First-principles data

- MgCuSb (space group I-4c2), (001) surface: r2SCAN ionisation energy 4.2 eV
- Sr2CuO2Cl (space group R-3m), (10-14) facet: r2SCAN+rVV10 ionisation energy 3.7 eV